[r²SCAN shifted to the HSE06 gap] ZrNF in P21/c: n(589 nm) for E ⊥ bc = 2.04, index of refraction for c-polarized light (589 nm) = 2.56, refractive index n along [010] at λ = 589 nm = 2.58
[r²SCAN+rVV10] Ba2AlBi2 in Ibam: ε2^inter(0.5 eV) = 14, ε2^inter(0.75 eV) = 13, ε2^inter(1 eV) = 7.6, ε2^inter(1.25 eV) = 4.6, ε2^inter(1.5 eV) = 6.4, ε2^inter(2 eV) = 10
[r2SCAN meta-GGA] Y₂NiGa₈ in P4/mmm: first-neighbor distance r(Ni–Ga) = 2.48 angstrom, shortest Ga–Ga bond length = 2.58 angstrom, first-neighbor distance r(Y–Ga) = 2.97 angstrom
[r2SCAN meta-GGA] YScNiRu in F-43m: volume magnetization μ0M = 0.049 T, Fermi-level spin polarization = -5 %
[r²SCAN+U] chromium niobate (CrNbO₄) in Pbcn: Cr 3d electron count per atom (filled states) = 4.1, Cr 3d-band center vs. VBM (occupied states) = -2.23 eV, Nb 4d electron count per atom (filled states) = 2.5, Nb 4d-band center vs. VBM (occupied states) = -4.56 eV, O 2p electron count per atom (filled states) = 4.9, O 2p-band center vs. VBM (occupied states) = -3.39 eV
[GW (G₀W₀@r²SCAN)] potassium arsenide (K₃As) in P6₃/mmc: calculated VBM–CBM gap = 0.99 eV
[r2SCAN meta-GGA] HfRhIn in Cmcm: density of states at the Fermi energy including spin-orbit interaction = 0.30 per eV per atom
[r²SCAN+rVV10] K₄Y₃PuSe₈ in R-3m: volume = 28.9 Å³/atom
[r²SCAN+rVV10] CaHAt in P4/nmm: n-type DOS effective mass = 0.79 m_e, effective conduction band density of states (300 K) = 1.8e+19 cm⁻³, energy offset of the second conduction band from the first = 0.00 eV, hole mass = 0.67 m_e, hole density-of-states effective mass = 1.0 m_e, effective valence band density of states (300 K) = 2.6e+19 cm⁻³
[r2SCAN meta-GGA] Ti3Ir in Fm-3m: intensity reflection coefficient at 450 nm = 50 %, intensity reflection coefficient at 550 nm = 56 %, intensity reflection coefficient at 633 nm = 57 %, intensity reflection coefficient at 650 nm = 56 %
[r2SCAN meta-GGA] ZrNbAl₂ in Pnma: shear modulus G = 67.3 GPa, Young's modulus of elasticity = 171 GPa, Poisson's ratio (μ) = 0.27, crystal density = 5.37 g/cm3, B = 122 GPa, universal elastic anisotropy (AU) = 0.88
[r2SCAN meta-GGA] SrCu₆Si₄ in P-6m2: first-neighbor distance r(Cu–Si) = 2.40 angstrom, first-neighbor distance r(Sr–Si) = 3.11 angstrom
[HSE06 hybrid DFT] Rb₂LiAsS₄ in Fddd: calculated VBM–CBM gap = 3.24 eV
[r2SCAN meta-GGA] Nb₁₀Si₇ in P-31m: C_abs/V of a small sphere in water (400–700 nm) = 13 μm²/μm³, C_abs/V of a small sphere in water (700–1350 nm) = 4.4 μm²/μm³
[r2SCAN meta-GGA] NiAlCr4S8 in F-43m: pressure derivative of the band gap = -6.9 meV/GPa, calculated dE_g/d ln V = 0.65 eV, calculated direct-gap volume deformation potential aV = 1.50 eV, d ln M/d ln V = 0.57, B = 94.4 GPa
[r2SCAN meta-GGA] Ta₅VFe₄ in P4/mmm: magnitude of the V spin magnetic moment with spin-orbit coupling = 1.04 Bohr magnetons, total spin magnetic moment with spin-orbit coupling = 2.62 μB per formula unit
[r2SCAN meta-GGA] KCuZnS2 in Cmme: me* = 0.43 m_e
[r2SCAN meta-GGA] LiGdAuAl in F-43m: calculated VBM–CBM gap = 0.35 eV
[r2SCAN meta-GGA] CaAlF₆ in Fm-3m: volume magnetization μ0M = 0.089 T, Fermi-level spin polarization = -100 %
[r²SCAN+rVV10 shifted to the HSE06 gap] C₆H₂PO₂F₅ in P2₁: refractive index at 31° from [001] at a wavelength of 589 nm = 1.54, refractive index n along [010] at λ = 589 nm = 1.73, RI at 589 nm (vibration direction 34° from a) = 1.80
[r2SCAN meta-GGA] Zr₃Ir₂PdZn₃ in P-62m (remark: metallic, and in good metals electrons carry most of the heat): Pugh ratio (K/G) = 3.39, P-wave velocity VP = 4.59 km s⁻¹, transverse wave speed cT = 2.11 km s⁻¹, mean sound speed = 2.38 km s⁻¹, T_Debye = 275 K, minimum lattice thermal conductivity = 0.74 W/mK
[r²SCAN+rVV10] C₉H₉FN₂O in P-1: oxygen electric field gradient (Vzz) = -14.2 ×10²¹ V/m², asymmetry parameter of the electric field gradient at O = 0.24, magnitude of the O quadrupole coupling constant = 8.80 MHz, highest-frequency O NQR line = 2.61 MHz, fluorine electric field gradient (Vzz) = 27.1 ×10²¹ V/m², asymmetry parameter of the electric field gradient at F = 0.15
[r2SCAN meta-GGA] Ca6Ag5Zn in Cmmm: CIE 1976 lightness = 81, CIELAB a* (+ red, − green) = 1, b* (CIELAB color) = 11, chroma C* = 11
[r2SCAN meta-GGA] CuIn3Sn in C2/m: average partial charge on copper by Bader partitioning = -0.32 e, average partial charge on indium by Bader partitioning = 0.08 e, average partial charge on tin by Bader partitioning = 0.08 e